DFT results

When Ni9Fe2Mn [P-3m1] is calculated with GGA-PBE, the formation energy is -0.10 eV/atom.
When Al3Ag [P4/mmm] is calculated with MACE-MPA-0 (machine-learned potential), the formation energy is -0.02 eV/atom.
We ran WC on Au2BaSe2 [I4/mmm] and found that its formation energy is -0.74 eV/atom.
When Pt2MoW [Pmm2] is calculated with MACE-MPA-0 (machine-learned potential), the formation energy is -0.29 eV/atom.
Experimentally, InCu2 (P63/mmc) has a formation enthalpy of -24 kJ/mol, or -0.0829 eV/atom (η). When η-InCu2 is calculated with WC, the formation energy is 0.10 eV/atom.
When Zn3Mn [P6_3/mmc] is calculated with LDA, the formation energy is 0.00 eV/atom.
As measured, ZrO2 (phase not stated) has a formation enthalpy of -1100.6 kJ/mol (298 K). We ran LAK on ZrO2 [Pca21] (remark: doubtful: it includes the strain energy of another functional's geometry) and found that its formation energy is -3.78 eV/atom.
When MoW3Si8 [C2/m] is calculated with GGA-PBE (remark: doubtful: it includes the strain energy of another functional's geometry), the formation energy is -0.39 eV/atom.
We ran SevenNet-l3i5 (machine-learned potential) on TiHfSn2O6 [Amm2] and found that its formation energy is -2.39 eV/atom.
We ran GGA-PBE on AlSi2TaO8 [I-4m2] (remark: doubtful: it includes the strain energy of another functional's geometry) and found that its formation energy is -2.62 eV/atom.
When Ga4CdMgO8 [F-43m] is calculated with rSCAN (remark: doubtful: it includes the strain energy of another functional's geometry), the formation energy is -2.14 eV/atom.
When SnZnO2 [Imma] is calculated with LDA (remark: doubtful: it includes the strain energy of another functional's geometry), the formation energy is -1.39 eV/atom.
We ran r²SCAN on InAg [P4/mmm] (initial structure: P4/mmm) and found that its formation energy is 0.01 eV/atom.
We ran r²SCAN on Sn2CuAg2Ni3 [Pmm2] and found that its formation energy is 0.03 eV/atom.
We ran PBE+D3(BJ) on Mo3NbS7Se [P3m1] and found that its formation energy is -0.99 eV/atom.
We ran r²SCAN on ZrSrBaGeO6 [F-43m] and found that its formation energy is -3.08 eV/atom.